Simulation summary

We ran r²SCAN on a (001)-oriented Ti3O5 surface (No. 12) (terminated by a half-occupied layer of TiO over O) and found that its work function is 2.88 eV.
When a (100)-oriented Sc2RuInC surface (No. 123) (terminated by ScIn over ScRuC) is calculated with r²SCAN, the work function is 3.94 eV.
When a (001)-oriented Fe2MnGa surface (No. 123) (terminated by MnGa over 2 Fe) is calculated with r²SCAN, the work function is 4.61 eV.
When a (0001)-oriented kappa-phase Zr9Mo4B surface (terminated by Mo over 3 Zr) is calculated with r²SCAN, the work function is 3.47 eV.